compound & space group & system & method & result \\
\hline
orthorhombic silicon monotelluride (SiTe) & Cmc2$_1$ & 2D slab, 2-layer & DFT (LDA) & cleavage energy E$_{cl}$ 0.27 J/m2 \\
monoclinic AlAsGa$_2$Se$_3$ (010) & Cm & film 3.9 angstroms in thickness & PET-OMAD-S (machine-learned potential) & surface energy 0.41 J/m2 \\